DFT results

| crystal | system | theory | remark | result |
|---|---|---|---|---|
| bare m-ZrO₂(1̄11) surface | C atom (in C4H9S; bonded to 2 H, C and S) of reacted BuSH (split into C4H9S (on Zr) and H (on O)), coverage 0.75 per nm² | r²SCAN ΔSCF on r²SCAN+rVV10 geometries | not checked against measurements; other products may be lower | core-level C 1s binding-energy shift (relative to C bonded to 2 H, C and S in gaseous BuSH) -1.34 eV; initial-state part of the C 1s shift (relative to C bonded to 2 H, C and S in gaseous BuSH) 0.11 eV; final-state (screening) part of the C 1s shift (relative to C bonded to 2 H, C and S in gaseous BuSH) -1.45 eV |
| fluorinated ZnO(101̄0) surface of wurtzite, 11.9 F per nm² | C atom (in C2H6Al; bonded to 3 H and Al) of reacted AlMe2Cl (split into C2H6Al (on F, O and Zn) and Cl (on Zn)), coverage 0.75 per nm² | HSE06 ΔSCF on r²SCAN+rVV10 geometries | not checked against measurements; the surface is metastable, as it has a lower form; other products may be lower | ΔE_B(C 1s) relative to gaseous Me2AlCl (reference C bound to 3 H and Al) -0.89 eV |
| SiO2 on the polar faces of 4H-SiC | C atom (bonded to 3 Si at 1.77 to 1.78 Å; 2.1 Å from the defect's centre; 5.7 Å into the 4H-SiC from the interface at the C face (000-1) of 4H-SiC) (the higher in binding energy of 2 such) at a Si vacancy (charge -3; spin moment 1 μB; 6.4 Å into the 4H-SiC from the interface at the C face (000-1) of 4H-SiC) in a stack | HSE06 ΔSCF | atoms' shifts narrowly missed their lab check; one small model of the interface; the mean of any spin-split line | C 1s binding energy shift with respect to the same atom without the defect -3.10 eV |
| (001)-oriented monoclinic HfO₂ after surface hydroxylation (7.6 × 10¹⁴ OH/cm² in bridging sites) | C atom (bonded to 3 H and C) of intact adsorbed EtOH, coverage 0.95 per nm² | HSE06 ΔSCF on r²SCAN+rVV10 geometries | not checked against measurements | core-level shift of C 1s with respect to the C bonded to 3 H and C in gaseous ethanol -0.12 eV |
| adsorbate-free Pt (111) facet | C atom (bonded to 3 H and Si; one of 3 alike) of intact adsorbed SiMe3(NMe2), coverage 0.94 per nm² | r²SCAN ΔSCF on r²SCAN+rVV10 geometries | not checked against measurements | core-level C 1s binding-energy shift (relative to C bonded to 3 H and Si in gaseous SiMe3(NMe2), after adding the adsorbate-free surface's work function) -0.29 eV; initial-state term of the carbon 1s core-level shift (CLS) after adding the adsorbate-free surface's work function, taking carbon bonded to 3 H and Si in an isolated (CH₃)₃SiN(CH₃)₂ molecule as zero 1.72 eV; C 1s final-state shift relative to C bonded to 3 H and Si in gas-phase DMATMS (vacuum-referenced by adding the adsorbate-free surface's work function) -2.01 eV |
| hydroxylated anatase TiO2(001), with 4.7 terminal OH per nm² | C atom (in C5H9N2, which has no bond to the surface; bonded to 3 H and N; one of 2 alike) of reacted 1,3-dimethylimidazol-2-ylidene (turned into C5H9N2 (with H from the slab, with no bond to the surface)), coverage 0.78 per nm² | r²SCAN ΔSCF on r²SCAN+rVV10 geometries | not checked against measurements; the real surface's full reconstruction is left out; other products may be lower | core-level C 1s binding-energy shift (relative to C bonded to 3 H and N in gaseous IMe) 0.71 eV; initial-state part of the C 1s shift (relative to C bonded to 3 H and N in gaseous IMe) 1.78 eV; final-state (screening) part of the C 1s shift (relative to C bonded to 3 H and N in gaseous IMe) -1.07 eV |
| clean Si-Co-Si trilayer-terminated CoSi₂(111) | C atom (bonded to H and 2 C; one of 4 alike) of intact adsorbed HfCp(NMe2)3, coverage 0.91 per nm² | r²SCAN ΔSCF on r²SCAN+rVV10 geometries | not checked against measurements; partly dissociated, with a bond stretched by over 18%; the hole is probably overscreened in this small cell; a charge-transfer final state, so the main line may lie higher | core-level C 1s binding-energy shift (relative to C bonded to H, 2 C and Hf in gaseous HfCp(NMe2)3, after adding the adsorbate-free surface's work function) -0.63 eV; final-state (screening) part of the C 1s shift (relative to C bonded to H, 2 C and Hf in gaseous HfCp(NMe2)3, after adding the adsorbate-free surface's work function) -1.19 eV |
| amorphous Al₂O₃ bearing 7.2 OH groups per square nanometer | C atom (bonded to H, 2 C and Co; one of 5 alike) of intact adsorbed CoCp(CO)2, coverage 0.90 per nm² | HSE06 ΔSCF on r²SCAN+rVV10 geometries | not checked against measurements; one small patch, and a learned potential made the glass; the surface is metastable, as it has a lower form | core-level C 1s binding-energy shift (relative to C bonded to H, 2 C and Co in gaseous CoCp(CO)2) -0.10 eV |
| hydroxylated (111) surface of bixbyite-type In₂O₃ with a bridging OH coverage of 3.4 nm⁻² | C atom (in C2H6In; bonded to 3 H and In; C-In 2.14 Å) of the adsorbed product of the step O-H* + InMe3 → O-InMe2* + CH4, coverage 0.56 per nm² | PBEsol ΔSCF on r²SCAN+rVV10 geometries | not checked against measurements; the product may have lower forms | C 1s BE shift relative to C coordinated to 3 H and one In in trimethylindium (TMI) vapor -1.48 eV |
| bare Mo(110) | C atom (bonded to 2 H, N and C; one of 4 alike) of intact adsorbed Zr(NEtMe)4, coverage 0.65 per nm² | PBEsol ΔSCF on r²SCAN+rVV10 geometries | not checked against measurements | core-level C 1s binding-energy shift (relative to C bonded to 2 H, N and C in gaseous Zr(NEtMe)4, after adding the adsorbate-free surface's work function) -0.51 eV |
| bare (0001) face of beta-Si₃N₄ | C atom (bonded to 3 H and C; one of 4 alike) of intact adsorbed Hf(NEtMe)4, coverage 0.67 per nm² | r²SCAN ΔSCF on r²SCAN+rVV10 geometries | not checked against measurements; the surface is metastable, as it has a lower form; partly dissociated, with a bond stretched by over 18% | C 1s core-level shift vs. C bound to 3 H and another C in gas-phase TEMAH 0.34 eV; ground-state (initial-state) contribution to the C 1s CLS relative to C bonded to 3 H and C in gas-phase Hf(NEtMe)4 1.31 eV; screening contribution to the C 1s CLS relative to gas-phase TEMAHf (C bonded to 3 H and C) -0.97 eV |
| (101) face of alpha-cristobalite SiO₂ carrying 4.9 hydroxyls per square nanometre as single silanols | C atom (in a molecule with no bond to the surface; bonded to H, 2 C and Ru; one of 5 alike) of intact adsorbed (2,4-dimethylpentadienyl)(ethylcyclopentadienyl)ruthenium, coverage 0.61 per nm² | HSE06 ΔSCF on r²SCAN+rVV10 geometries | not checked against measurements | core-level C 1s binding-energy shift (relative to C bonded to H, 2 C and Ru in gaseous Ru(EtCp)(dmpd), a mean over 5 such atoms) 0.34 eV |
| pristine RuAl (110) facet | C atom (bonded to H, 2 C and Ru, and to Ru of the surface) of intact adsorbed (2,4-dimethylpentadienyl)(ethylcyclopentadienyl)ruthenium, coverage 1.00 per nm² | PBEsol ΔSCF on r²SCAN+rVV10 geometries | not checked against measurements; partly dissociated, with a bond stretched by over 18% | core-level C 1s binding-energy shift (relative to C bonded to H, 2 C and Ru in gaseous Ru(EtCp)(dmpd), 1.42, 1.43 and 2.20 Å from its heavy neighbours, after adding the adsorbate-free surface's work function) -0.18 eV |
| 0.25 ML O(hcp)/Ru(0001)-(2×2) | C atom (in C7H9; bonded to H and 2 C, and to Ru of the surface; C-C 1.43 to 1.45 Å, C-surface Ru 2.23 Å; one of 3 alike) of the adsorbed product of the step Ru(EtCp)2 → Ru(EtCp)* + EtCp*, coverage 0.99 per nm² | r²SCAN ΔSCF on r²SCAN+rVV10 geometries | not checked against measurements; the product may have lower forms | core-level C 1s binding-energy shift (relative to C bonded to H, 2 C and Ru in gaseous Ru(EtCp)2, the lower in binding energy of 2 such, after adding the adsorbate-free surface's work function) -0.47 eV; initial-state part of the C 1s shift (relative to C bonded to H, 2 C and Ru in gaseous Ru(EtCp)2, the lower in binding energy of 2 such, after adding the adsorbate-free surface's work function) 1.86 eV; final-state (screening) part of the C 1s shift (relative to C bonded to H, 2 C and Ru in gaseous Ru(EtCp)2, the lower in binding energy of 2 such, after adding the adsorbate-free surface's work function) -2.33 eV |
| cubic diamond (C) | nearest-neighbor S_C–S_C pair, charge 0, atom: C with 3 C at 1.48 to 1.54 Å and 1 S at 1.72 Å, 1.7 Å from the defect | PBEsol ΔSCF on r²SCAN geometries | such values missed their lab check; one k-point can split like atoms by about 0.3 eV | C 1s binding energy shift with respect to the pristine bulk -0.94 eV |
| Si(100)-2×1 surface saturated with H–Si–Si–OH dimers, all oriented the same way within a row | C atom (in C5H2F6O2; bonded to 3 F and C; one of 2 alike) of reacted hexafluoroacetylacetone (enol) (inserted into a surface Si-Si bond), coverage 0.85 per nm² | r²SCAN ΔSCF on r²SCAN+rVV10 geometries | not checked against measurements; the surface is metastable, as it has a lower form; other products may be lower; less sure, as electrons probably drifted into a level that the hole pulls down | ΔBE(C 1s) relative to the C bonded to 3 F and C in gaseous hfacH, average of 2 such atoms -2.58 eV; final-state (screening) part of the C 1s shift (relative to C bonded to 3 F and C in gaseous Hhfac, a mean over 2 such atoms) -1.77 eV |